Relaxed structures from a DFT study of an O vacancy near the interface of amorphous SiO2 on monolayer MoS2

They can include metastable forms and reference structures, such as a clean host or a free molecule. Learned potentials proposed many of the starting structures, and made any amorphous part.

A periodic cell (H16Mo32O171S64Si82), relaxed in HSE06+D3(BJ):
365
Lattice="12.6898 10.9897 0 -12.6898 10.9897 0 0 0 22.2049" pbc="T T T"
S -0.753 2.812 1.509
S 2.416 2.82 1.511
S -5.517 5.552 1.525
S -2.336 5.557 1.511
S 0.836 5.564 1.509
S 4.005 5.561 1.516
S -7.101 8.307 1.522
S -3.925 8.315 1.51
S -0.756 8.307 1.508
S 2.427 8.311 1.536
S 5.593 8.312 1.52
S 8.769 8.317 1.522
S 10.351 11.05 1.517
S -11.86 11.055 1.523
S -8.691 11.058 1.516
S -5.519 11.059 1.51
S -2.34 11.054 1.504
S 0.834 11.063 1.515
S 4.004 11.063 1.519
S 7.175 11.059 1.52
S -7.096 13.807 1.512
S -3.923 13.803 1.511
S -0.75 13.809 1.513
S 2.419 13.814 1.522
S 5.592 13.806 1.524
S 8.765 13.798 1.516
S -5.512 16.546 1.522
S 4.003 16.549 1.53
S -2.331 16.552 1.523
S 0.837 16.558 1.527
S -0.761 19.294 1.533
S 2.428 19.297 1.561
Mo -0.752 4.649 3.043
Mo -5.503 7.392 3.047
Mo -2.343 7.392 3.044
Mo 0.828 7.392 3.049
Mo -3.931 10.138 3.043
Mo -0.755 10.14 3.045
Mo -8.685 12.894 3.046
Mo -5.511 12.889 3.049
Mo -2.339 12.885 3.047
Mo 0.833 1.901 3.051
Mo -3.92 4.64 3.051
Mo 2.418 4.648 3.053
Mo 4.009 7.388 3.056
Mo 7.185 7.393 3.05
Mo -7.102 10.148 3.053
Mo 5.588 10.147 3.058
Mo 8.759 10.138 3.056
Mo -10.272 10.153 3.067
Mo 2.418 10.151 3.058
Mo 0.834 12.891 3.054
Mo 4.005 12.892 3.057
Mo 7.179 12.889 3.059
Mo 10.351 12.886 3.052
Mo -7.101 15.634 3.054
Mo -3.92 15.63 3.053
Mo -0.752 15.639 3.055
Mo 2.418 15.637 3.069
Mo 5.589 15.633 3.064
Mo -2.345 18.381 3.062
Mo 0.826 18.382 3.072
Mo 4.012 18.375 3.07
Mo -0.756 21.129 3.062
S -0.749 2.827 4.57
S 2.42 2.816 4.588
S -5.502 5.561 4.59
S -2.338 5.562 4.58
S 0.827 5.563 4.589
S 4.005 5.558 4.593
S -7.082 8.307 4.579
S -3.924 8.309 4.582
S -0.758 8.308 4.583
S 2.416 8.31 4.588
S 5.598 8.304 4.58
S 8.757 8.307 4.594
S -2.349 11.045 4.567
S -11.861 11.067 4.6
S -8.684 11.078 4.587
S -5.511 11.059 4.586
S 0.825 11.06 4.592
S 4.001 11.068 4.592
S 7.176 11.059 4.596
S 10.339 11.051 4.581
S -7.098 13.802 4.589
S -3.921 13.797 4.589
S -0.753 13.809 4.574
S 2.417 13.8 4.598
S 5.593 13.801 4.599
S 8.771 13.802 4.594
S -5.508 16.548 4.588
S -2.343 16.545 4.591
S 0.826 16.549 4.607
S 4.008 16.546 4.608
S -0.762 19.299 4.605
S 2.421 19.304 4.604
H -7.796 8.921 6.715
H 4.859 8.795 6.796
O -1.522 1.41 7.102
O -1.672 12.43 7.091
H -0.817 6.739 7.28
O -8.079 9.635 7.291
H -0.87 17.746 7.276
O 4.542 9.475 7.395
H -1.943 11.58 7.442
H 10.764 11.606 7.457
O -1.681 3.992 7.698
H -2.489 8.312 7.72
O 9.604 9.106 7.707
O -1.753 15.001 7.681
H -2.544 19.291 7.683
O -1.619 6.667 7.8
O -3.033 9.114 7.752
O -1.674 17.672 7.794
O 0.654 2.746 7.939
O 0.57 13.725 7.879
O 7.116 9.839 8
O -5.516 9.861 8.012
Si -1.06 13.585 8.026
Si -0.975 2.584 8.054
Si -7.059 10.114 8.44
Si 5.582 10.077 8.467
Si -1.878 16.295 8.649
Si -1.825 5.291 8.657
Si -4.306 9.067 8.741
Si 8.354 9.084 8.724
O 5.205 11.634 8.669
O -7.397 11.66 8.753
O 3.042 13.145 8.805
O -9.583 13.139 8.915
O -4.721 7.551 9.121
Si 1.55 2.336 9.237
O -3.327 5.342 9.237
O 7.955 7.582 9.168
Si 1.492 13.328 9.162
O -3.371 16.348 9.251
O 5.452 14.102 9.434
O -6.044 5.342 9.466
Si 4.488 12.819 9.475
O -7.178 14.127 9.525
O -1.294 2.233 9.622
Si -8.125 12.832 9.568
O -1.343 13.242 9.602
O -6.086 16.397 9.565
O 0.87 11.913 9.723
O 0.916 0.914 9.77
O -0.662 5.171 9.773
Si -4.655 6.098 9.788
O -7.237 9.259 9.792
O -0.705 16.167 9.751
Si -4.673 17.123 9.84
O 5.482 9.34 9.899
O -3.984 9.808 10.137
O 8.707 9.877 10.08
O 1.268 14.457 10.319
Si 5.542 15.473 10.273
O 4.081 16.14 10.278
O 1.299 3.464 10.391
O 4.058 5.098 10.411
O 11.173 10.747 10.431
O -1.543 10.763 10.403
Si -0.592 12.068 10.431
Si -7.142 15.489 10.383
O 1.664 17.034 10.442
Si -0.555 1.056 10.462
O 1.676 6.052 10.547
Si 0.589 4.875 10.743
Si 0.571 15.87 10.688
O 3.732 7.616 10.769
O 3.675 18.633 10.778
Si 9.663 10.706 11.039
Si -8.161 8.948 11.055
Si 4.52 8.948 11.113
Si -3.032 10.695 11.052
O -3.628 12.209 11.148
O 9.111 12.235 11.142
O -8.288 12.534 11.149
O 4.293 12.52 11.051
Si 3.139 17.167 11.075
Si 3.155 6.188 11.168
O -9.219 10.139 11.315
O 3.412 10.102 11.347
O -4.595 6.054 11.406
O -4.563 17.074 11.454
O 5.892 15.318 11.854
O -0.253 1.442 12.005
O -2.164 5.928 11.992
O -0.286 12.471 11.969
O -6.779 15.343 11.963
O -2.129 16.942 12.017
Si 3.687 11.491 12.127
O -3.583 3.648 12.231
Si -8.948 11.483 12.171
O -3.559 14.64 12.193
O 0.153 4.975 12.316
O -7.177 8.792 12.335
O 0.183 15.971 12.273
Si -3.583 5.27 12.379
O 5.444 8.78 12.437
Si -4.092 13.125 12.401
O 6.968 13.091 12.424
Si 8.589 13.113 12.395
Si -3.542 16.26 12.392
O 0.661 10.071 12.49
O 9.642 10.064 12.529
O -5.71 13.115 12.497
O 0.744 21.035 12.536
O -2.982 10.082 12.556
O -0.248 7.6 12.71
O -10.335 12.106 12.697
O 2.307 12.104 12.687
O 3.099 16.908 12.683
O 3.14 6.013 12.79
O -0.181 18.58 12.784
Si -0.851 6.114 12.901
Si -11.861 11.629 12.898
Si 0.771 11.65 12.872
Si -0.802 17.096 12.916
Si 6.064 14.268 13.059
Si -6.611 14.28 13.159
O 4.764 11.139 13.284
Si 0.578 8.768 13.435
O -7.929 11.064 13.361
Si 0.685 19.735 13.491
Si -6.895 9.827 13.55
Si 5.726 9.874 13.602
O 7.264 10.324 13.642
O -5.384 10.359 13.568
O 2.078 8.227 13.733
O -3.589 12.322 13.734
O 9.055 12.294 13.732
O 4.648 13.795 13.682
O 2.189 19.165 13.727
Si -3.826 10.706 13.804
Si 8.83 10.675 13.804
O -8.017 13.785 13.799
O -3.858 5.622 13.92
O -3.802 16.55 13.947
Si 2.694 6.787 14.142
Si 2.764 17.685 14.061
O 6.883 14.857 14.337
O 0.418 0.861 14.432
O -1.319 5.999 14.448
O 0.336 11.855 14.405
O -5.787 14.868 14.43
O -1.261 16.924 14.461
O -0.086 9.272 14.837
O -7.147 9.06 14.933
O 1.605 16.951 14.948
O 4.137 17.796 14.924
O 0.058 20.257 14.903
O 1.541 5.987 14.977
O 5.349 9.245 15.029
Si -2.817 6.05 15.073
O 3.958 7.006 15.127
Si -2.758 16.988 15.092
O 9.402 10.043 15.158
O -3.316 10.091 15.188
Si 4.071 13.809 15.197
O 2.817 14.784 15.235
O 2.863 3.879 15.332
Si -8.604 13.85 15.312
Si 0.252 10.697 15.532
O -3.307 18.43 15.55
O -3.374 7.484 15.55
Si 0.27 21.716 15.583
O 3.597 12.348 15.665
Si -7.865 7.943 15.839
O -9.117 12.408 15.811
Si 6.772 14.617 15.935
Si 4.729 8.12 16.018
Si -5.889 14.631 16.028
Si 1.824 15.759 16.027
Si 1.788 4.814 16.07
O 1.71 10.582 16.222
O 5.201 14.362 16.225
O -2.794 5.001 16.297
Si -3.449 8.915 16.28
Si 9.299 8.878 16.266
O -7.46 14.39 16.332
O -2.742 15.951 16.326
O -11.055 10.708 16.436
O 7.613 13.303 16.402
O 0.518 3.896 16.525
O 11.764 11.21 16.506
O -5.058 13.305 16.483
O 0.553 14.871 16.538
O -0.819 11.181 16.589
O -9.01 8.678 16.712
O -5.335 4.866 16.807
O 5.97 7.415 16.85
Si 2.702 11.702 16.837
O -6.751 7.384 16.893
O -5.278 15.862 16.891
Si -10.024 11.808 17.002
O -4.843 9.148 17.095
O 7.919 9.116 17.097
O -2.121 19.894 17.243
O -2.185 8.934 17.263
O 2.38 5.457 17.44
O 2.502 16.374 17.368
Si -3.855 4.878 17.511
O -3.013 12.075 17.61
O 9.602 12.058 17.618
O 1.872 12.843 17.615
Si -3.781 15.856 17.56
O 1.871 2 17.757
O 3.67 10.898 17.834
Si 8.365 13.054 17.828
Si 0.603 3.007 17.902
Si -6.014 8.395 17.947
Si 6.733 8.374 17.938
Si 3.966 9.297 17.893
Si -1.468 11.785 17.925
Si 11.163 11.792 17.875
Si -4.258 13.049 17.88
Si 0.691 13.929 17.879
O -9.081 11.02 18.045
Si -8.835 9.423 18.139
O -0.732 2.17 18.234
O -3.724 3.492 18.324
O -0.659 13.145 18.288
O -3.654 14.473 18.379
O -3.549 6.101 18.488
O -7.245 9.3 18.539
O 5.506 9.286 18.537
O -3.438 17.079 18.525
O -0.022 8.453 18.686
O 2.739 8.618 18.712
Si -1.529 9.046 18.731
O 0.007 19.458 18.721
Si -1.502 20.045 18.724
H 6.793 11.758 18.798
H -5.826 11.757 18.852
Si 2.063 5.224 19.028
O 11.289 10.655 19.032
O -5.24 12.492 19.032
O 7.336 12.531 18.956
Si 2.189 16.179 18.959
O 0.95 4.032 19.106
O -9.945 8.782 19.115
O -1.408 10.638 19.079
O 1.165 14.911 19.076
O -5.267 7.806 19.25
O 7.463 7.752 19.234
Si 1.371 8.162 19.478
H 3.901 4.078 19.594
Si -3.808 7.195 19.648
H 4.097 15.181 19.565
O 1.515 17.501 19.561
Si 1.333 19.105 19.595
O 1.479 6.563 19.688
O -2.566 8.247 19.699
Si -3.756 18.182 19.66
O -2.548 19.271 19.7
O 3.409 4.859 19.843
O 3.552 15.934 19.791
O 1.22 8.95 20.872
O -3.873 6.544 21.114
O -3.826 17.554 21.135
O 0.981 19.653 21.064
H -4.667 6.089 21.399
H -4.619 17.095 21.417
H 1.838 8.768 21.586
H 1.648 19.576 21.753
